Computed values

When Cd2SSe (No. 160) (ordered R3m structure with 50% unlike-atom pairs) is calculated with SevenNet-l3i5 (machine-learned potential), the total energy with respect to the R3m configuration with 25% unlike-atom pairs is -0.283 meV per atom.